At the r2SCAN meta-GGA level, lithium scandium beryllium phosphide (LiSc2Be8P8) (space group No. 12) shows a heat of formation of -0.67 eV per atom.
According to r2SCAN meta-GGA, MoB4 (space group P63/mmc) has a total magnetic moment per atom of 0.00 μB/atom.
At the r2SCAN meta-GGA level, potassium copper silicide (KCu2Si2) (space group No. 139) shows a heat of formation of 0.08 eV per atom.
At the HSE06 hybrid DFT level, NaBeH3 (space group R-3c) shows a total magnetic moment per atom of 0.00 μB/atom.